According to rev-vdW-DF2, RhSb3S8 (R-3m, rhombohedral) has an average volume per atom of 21.9 Å³/atom.

According to HSE06, Pd2CoNiSb8 (P-1, triclinic) has an average volume per atom of 21.3 Å³/atom.

At the r²SCAN level, ScAg8 (I4/mmm, tetragonal) shows an average volume per atom of 17.7 Å³/atom.

At the r²SCAN level, CaCo2B2N (I4/mmm) shows an average volume per atom of 10.3 Å³/atom.

According to MEAM (force field), FeCo2Ni5 (Cmmm, orthorhombic) has an average volume per atom of 11.1 Å³/atom.

At the PET-OMat-S (machine-learned potential) level, HfSc5Ru8In2 (P2/m, monoclinic) shows an average volume per atom of 16.7 Å³/atom.

At the GGA-PBEsol level, cesium dibromoiodide (R-3m, rhombohedral) shows an average volume per atom of 38.4 Å³/atom.

At the PET-OMAD-S (machine-learned potential) level, Zn3CuS4 (P-43m) shows an average volume per atom of 18.6 Å³/atom.